* gas-phase dissociation TMDSO → CH3SiH(O)CH3 + SiHMe2, parent molecule: 1,1,3,3-tetramethyldisiloxane: ωB97M-V//ωB97X-D3(BJ) (remark: not checked against measurements) bond dissociation energy at 0 K 5.78 eV
* reaction GeCl(OH)3(g) → Ge(OH)3(g) + Cl(g): B2GP-PLYP-D3(BJ)//ωB97X-D3(BJ) (remark: not checked against measurements) bond dissociation energy at 0 K 4.09 eV
* gas-phase dissociation AlBr3(NHMe2) → AlBr3 + HNMe2: CCSD(T)//ωB97X-D3(BJ) (remark: not checked against measurements) bond dissociation energy at 0 K 1.87 eV
* reaction GeCl(OH)(g) → Ge(OH)(g) + Cl(g): CCSD(T)//ωB97X-D3(BJ) (remark: not checked against measurements) bond dissociation energy at 0 K 4.25 eV
* the gas-phase dissociation Si(allyl)F3 → SiF3 + allyl: r²SCAN-D4//ωB97X-D3(BJ) (remark: not checked against measurements) bond dissociation energy at 0 K 3.22 eV
* reaction SiClBr2(g) → SiBr2(g) + Cl(g): CCSD(T)//ωB97X-D3(BJ) (remark: not checked against measurements) bond dissociation energy at 0 K 2.80 eV
* the gas-phase dissociation CCl2I → CCl2 + I: B2GP-PLYP-D3(BJ)//ωB97X-D3(BJ) (remark: not checked against measurements) bond dissociation energy at 0 K 1.71 eV
* gas-phase dissociation ZrMeF3 → ZrMeF2 + F: r²SCAN-D4//ωB97X-D3(BJ) (remark: not checked against measurements) bond dissociation energy at 0 K 6.84 eV
* the gas-phase dissociation NbF5(AsH3) → NbF4(AsH3) + F: B2GP-PLYP-D3(BJ)//ωB97X-D3(BJ) (remark: not checked against measurements) bond dissociation energy at 0 K 5.35 eV
* the gas-phase dissociation SiMe2(OSiH3) → SiMe(OSiH3) + CH3: B2GP-PLYP-D3(BJ)//ωB97X-D3(BJ) (remark: not checked against measurements) bond dissociation energy at 0 K 2.30 eV
* cleavage of the Mo(C2H4)(CO)3–CO bond in gas-phase Mo(C2H4)(CO)4: ωB97M-V//ωB97X-D3(BJ) (remark: not checked against measurements) bond dissociation energy at 0 K 1.51 eV
* gas-phase dissociation TiCl3(SMe) → TiCl2(SMe) + Cl: PBE0-D3(BJ)//ωB97X-D3(BJ) (remark: not checked against measurements) bond dissociation energy at 0 K 3.98 eV
* gas-phase dissociation Ni(CO)(PMe3) → Ni(PMe3) + CO: B2GP-PLYP-D3(BJ)//ωB97X-D3(BJ) (remark: not checked against measurements; a ground state's spin is unsure) bond dissociation energy at 0 K 2.65 eV
* the gas-phase dissociation MoHF → MoF + H: CCSD(T)//ωB97X-D3(BJ) (remark: not checked against measurements) bond dissociation energy at 0 K 2.56 eV
* gas-phase dissociation HMe-amd → Me-amd + H, parent molecule: N,N'-dimethylacetamidine: r²SCAN-D4//ωB97X-D3(BJ) (remark: not checked against measurements) bond dissociation energy at 0 K 3.80 eV
* gas-phase dissociation MeSH → CH3 + SH, parent molecule: methanethiol: PBE0-D3(BJ)//ωB97X-D3(BJ) (remark: not checked against measurements) bond dissociation energy at 0 K 3.11 eV
* homolytic cleavage of the Ge–N bond in gaseous GeN, parent molecule: germanium mononitride: CCSD(T)//ωB97X-D3(BJ) (remark: not checked against measurements; an atom's spin-orbit lowering may be too small) bond dissociation energy at 0 K 3.44 eV
* reaction GaHF(g) → GaF(g) + H(g): PBE0-D3(BJ)//ωB97X-D3(BJ) (remark: not checked against measurements) bond dissociation energy at 0 K 0.85 eV
* gas-phase dissociation Zr(NH2)3(NMe2) → Zr(NH2)2(NMe2) + NH2: ωB97M-V//ωB97X-D3(BJ) (remark: not checked against measurements) bond dissociation energy at 0 K 4.26 eV
* the gas-phase dissociation SnH2(OMe)2 → SnH2(OMe) + OCH3: PBE0-D3(BJ)//ωB97X-D3(BJ) (remark: not checked against measurements) bond dissociation energy at 0 K 3.12 eV
* the gas-phase dissociation Sn(NH2)3 → Sn(NH2)2 + NH2: ωB97M-V//ωB97X-D3(BJ) (remark: not checked against measurements) bond dissociation energy at 0 K 1.22 eV
* reaction RhBr(CO)2(g) → Rh(CO)2(g) + Br(g): CCSD(T)//ωB97X-D3(BJ) (remark: not checked against measurements) bond dissociation energy at 0 K 3.25 eV
* gas-phase dissociation Nb(NtBu)H3 → NbH3 + NtBu: CCSD(T)//ωB97X-D3(BJ) (remark: not checked against measurements; a large triples correction; a structure keeps a stray imaginary mode) bond dissociation energy at 0 K 6.34 eV
* gas-phase dissociation MoCp(allyl)(CO)2 → MoCp(allyl)(CO) + CO: r²SCAN-D4//ωB97X-D3(BJ) (remark: not checked against measurements; a ground state's spin is unsure) bond dissociation energy at 0 K 2.33 eV